Calculated properties

At the r2SCAN level, vanadium (V, which isn't a vacancy) on La's site in hexagonal La2O3 (P-3m1) (net spin 1 μB at charge +1 and 2 μB at charge 0) (remark: such energies were too low in their lab check) shows a photon energy of vertical emission on electron capture at charge +1, if radiative of 0.47 eV and an E_abs for electron photoemission to the conduction band from q = 0 (vertical) of 2.89 eV.
According to DD-r2SCAN, Au on Al's site in alpha-Al2O3 (R-3c) (net spin 1 μB at charge -1 and 0 μB at charge -2) (remark: such values missed their lab check) has a photon energy of vertical emission on electron capture at charge -1, if radiative of 3.12 eV, an E_abs for electron photoemission to the conduction band from q = -2 (vertical) of 6.58 eV, a vertical emission energy for radiative hole capture at charge state -2 of 3.57 eV and a vertical absorption energy for exciting a valence band electron to the defect at charge -1 of 7.03 eV.
According to HISS, the Zn_Si defect in 4H-SiC (P63mc, hexagonal) (on the hexagonal site of Si, net spin 3 μB at charge +1 and 2 μB at charge 0) (remark: the spin is unsure; such values missed their lab check) has a photon energy of vertical emission on electron capture at charge +1, if radiative of 2.85 eV, an E_abs for electron photoemission to the conduction band from q = 0 (vertical) of 3.66 eV and a vertical absorption energy for exciting a valence band electron to the defect at charge +1 of 0.83 eV.
At the HSE06 level, the (W_Hf + v_Hf) complex in monoclinic HfO2 (P21/c, monoclinic) (net spin 0 μB at charge 0 and 1 μB at charge -1) (remark: one charge is never the lowest (negative U); such energies were too low in their lab check) shows a photon energy of vertical emission on electron capture at charge 0, if radiative of 1.09 eV.